Computed values

wurtzite-structure (B4) CoO(0001) with 5.7 bridging OH per nm², standing in for the native oxide of cobalt, tricarbonyl(trimethylenemethane)ruthenium adsorbed on a full inhibitor layer of 3-hexyne (bound by hexyne + H* → C6H11*; 2.8 per nm²), 1.40 nm² supercell, gas pressure 10 Pa
functional: transition-state theory on optB88-vdW//r2SCAN+rVV10
remark: not checked against measurements; this method nearly closes the oxide's gap; with estimated vibrations
log10 of the equilibrium fractional coverage of the molecular (non-dissociated) precursor state at 250 °C, ignoring its reactions: -9.5

TiN(100) (clean surface), tricarbonyl(1,3-cyclohexadiene)ruthenium adsorbed on a full inhibitor layer of ethanol (bound by EtOH → C2H5O* + ½ H2; 6.7 per nm²), less one molecule per cell,, 1.78 nm² supercell, gas pressure 10 Pa
functional: transition-state theory on r2SCAN+rVV10
remark: not checked against measurements; with estimated vibrations
log10 of the equilibrium fractional coverage of the molecular (non-dissociated) precursor state at 250 °C, ignoring its reactions: -8.1

clean Cu(100) surface, tricarbonyl(trimethylenemethane)ruthenium adsorbed on a full inhibitor layer of butanethiol (bound by BuSH → C4H9S* + ½ H2; 5.9 per nm²), 1.01 nm² supercell, gas pressure 10 Pa
functional: transition-state theory on rev-vdW-DF2//r2SCAN+rVV10
remark: not checked against measurements; with estimated vibrations
log10 of the equilibrium fractional coverage of the molecular (non-dissociated) precursor state at 250 °C, ignoring its reactions: -11.7

amorphous HfO₂ with 6.7×10¹⁴ OH/cm², tris(cyclopentadienyl)lanthanum adsorbed on a full inhibitor layer of (dimethylamino)trimethylsilane (bound by SiMe3(NMe2) + H* → SiC3H9* + C2H7N; 2.5 per nm²), less one molecule per cell,, 1.19 nm² supercell, gas pressure 10 Pa
functional: transition-state theory on r2SCAN+rVV10
remark: not checked against measurements; one patch of a glass that a learned potential made; with estimated vibrations
log10 of the equilibrium fractional coverage of the molecular (non-dissociated) precursor state at 250 °C, ignoring its reactions: -3.2

Si0.5Ge0.5(100), with OH on each dimer's Si and H on its Ge, on alternate sides of the row, tetrakis(dimethylamido)hafnium adsorbed on a full inhibitor layer of (dimethylamino)trimethylsilane (bound by SiMe3(NMe2) + H* → SiC3H9* + C2H7N; 3.3 per nm²), 1.22 nm² cell, gas at 10 Pa
functional: transition-state theory on r2SCAN+rVV10
remark: not checked against measurements; one random arrangement of the alloy; with estimated vibrations
log10 of the equilibrium fractional coverage of the molecular (non-dissociated) precursor state at 250 °C, ignoring its reactions: -10.1

clean W(110) surface, HfCl4 adsorbed on a full inhibitor layer of butanethiol (bound by BuSH → C4H9S* + ½ H2; 6.1 per nm²), less one molecule per cell,, 1.48 nm² supercell, gas pressure 10 Pa
functional: transition-state theory on rev-vdW-DF2//r2SCAN+rVV10
remark: not checked against measurements; the reference layer relaxed to a lower form; with estimated vibrations
log10 of the equilibrium fractional coverage of the molecular (non-dissociated) precursor state at 250 °C, ignoring its reactions: -9.9

clean Rh(111) surface, HfCl4 adsorbed on a full inhibitor layer of aniline (bound by aniline → C6H6N* + ½ H2; 3.0 per nm²), 0.99 nm² supercell, gas pressure 10 Pa
functional: transition-state theory on rev-vdW-DF2//r2SCAN+rVV10
remark: not checked against measurements; its electronic state is in doubt; r2SCAN+rVV10's magnetism here may be an artefact; with estimated vibrations
log10 of the equilibrium fractional coverage of the molecular (non-dissociated) precursor state at 250 °C, ignoring its reactions: -4.7

clean p(2×2)-reconstructed Ge(100) surface with asymmetric dimers, Si2H6 adsorbed, 1.28 nm² supercell, gas pressure 10 Pa
functional: transition-state theory on optB88-vdW//r2SCAN+rVV10
remark: not checked against measurements
log10 of the equilibrium fractional coverage of the molecular (non-dissociated) precursor state at 250 °C, ignoring its reactions: -6.6